Simulation summary

Ni₂CaGe₃ (I4/mmm), dilute Ga impurity; r2SCAN; enthalpy of dissolution per Ga atom: -0.17 eV; ΔH_sol(Ga) at saturation: 0.19 eV; change in crystal volume on incorporating a single gallium impurity: 6.5 Å3; solution enthalpy difference (at saturation minus from the element): 0.36 eV
Zr₄N (Cmce), dilute Ga impurity; r2SCAN; enthalpy of dissolution per Ga atom: 0.42 eV; ΔH_sol(Ga) at saturation: 2.21 eV; change in crystal volume on incorporating a single gallium impurity: -6.5 Å3
Hf₅MgN₆ (C2/m), dilute Ga impurity; r2SCAN; enthalpy of dissolution per Ga atom: 2.18 eV; ΔH_sol(Ga) at saturation: 2.18 eV; change in crystal volume on incorporating a single gallium impurity: -2.6 Å3